First-principles data

| Formula | Space group | Case | Functional | Calculated smallest direct gap [eV] |
|---|---|---|---|---|
| AgBiS2 | R-3m | uniaxially strained by +3.6% along [11-20], zero transverse strain | HSE06@PBE | 1.648 |
| HfSnSi2O8 | I-4m2 | [001] axis strained uniaxially by -1.5% | r²SCAN | 3.666 |